DFT results

An O atom (bonded to 1 In and 2 Ga; 3.29 Å from the defect) at interstitial H (charge +1; as a hydroxyl; nearest metals Zn at 2.2 Å, Ga at 2.4 Å, In at 2.7 Å, Ga at 2.8 Å and In at 2.9 Å) in amorphous InGaZnO4 was studied in LAK on r²SCAN geometries (remark: such values missed their lab check; a learned potential made the glass), where its quadrupole coupling C_Q of ¹⁷O equals 4.91 MHz.